With r2SCAN+SOC, we obtain for AgGaSnTe$_4$ (silver gallium tin telluride) (space group I$\bar{4}$) (remark: The undoped crystal's own electrons and holes change the coefficient by 10 μV/K or more up to 10¹⁹ per cm³ at 900 K, and the second set's often at heavier doping and lower temperature too. Those values hang on the gap, and on giving electrons and holes the same relaxation time. r2SCAN usually makes a gap too narrow. HSE06 gives these bands a gap of 0.96 eV) a undoped Seebeck coefficient (a, 300 K) of 379 μV/K, a undoped Seebeck coefficient (a, 600 K) of 93 μV/K, a undoped Seebeck coefficient (a, 900 K) of 39 μV/K, a undoped Seebeck coefficient (c, 300 K) of -311 μV/K, a undoped Seebeck coefficient (c, 600 K) of -183 μV/K and a undoped Seebeck coefficient (c, 900 K) of -103 μV/K.